According to AM05, Pd3PtGe2Si2 (space group Pm) (on the lattice of Pd3NiGe2Si2) has a calculated E_gap of 0.00 eV. At the PBE+D3(BJ) level, ordered ZnGeSe1.5Te1.5 (space group Cm) shows a heat of formation of -0.12 eV atom⁻¹. According to rVV10, CoPbH3 (space group Cmcm) (at 4 GPa) has an average DOS within approximately ±0.2 eV of the Fermi level of 0.409 states/eV per atom. According to PBEsol+U, CrNbO4 (chromium niobate) (space group Cmmm) (antiferromagnetic order between adjacent (010) planes) (remark: doubtful: it includes the strain energy of another functional's geometry) has an energy difference ΔE relative to the ferromagnetically initialised solution of -5.19 meV per Cr atom. According to MS2, YAlZrO5 (space group Amm2) (at 6 GPa) has a m_e* of 0.65 m0. According to PBEsol+D3(BJ), Cd2Mg6S5Se3 (space group P3m1) (+3% biaxial strain in the (0001) plane) has a calculated lowest direct bandgap of 1.382 eV. According to DFT (PBEsol), ZrTa5N6 (space group C2/m) has a density of 13.98 g/cm³, an average nearest-neighbor distance ⟨d_NN⟩ of 2.181 angstrom, a unit-cell parameter a of 9.845 angstrom, a lattice parameter b of 4.397 angstrom, a cell length c of 6.248 angstrom and a conventional-cell β of 108.5 deg. At the DFT (PBEsol) level, ZrNiAl-type YPdAl (-3% biaxial strain in (11-20), no Poisson relaxation) shows an average DOS within approximately ±0.2 eV of the Fermi level of 0.698 states/eV per atom.